Computed values

rhombohedral AsCo3O8 (R-3m), P = 20 GPa
functional: hybrid DFT (HSE06)
net magnetization: 0.17 μ_B/atom

trigonal Cl6CrMgRb (P312)
functional: DFT-LDA
net magnetization: 0.33 μ_B/atom